First-principles data

According to r²SCAN+rVV10, Fe3CoB4 (iron cobalt boride) [Imm2, No. 44] has a calculated E_gap of 0.00 eV.

At the PBE level, HfWS4 (hafnium tungsten sulfide) [Pc, No. 7] shows a calculated E_gap of 0.00 eV.